We ran r²SCAN+U on CoMnI₄ (P222₁, orthorhombic) and found that its ΔEf is -0.58 eV per atom.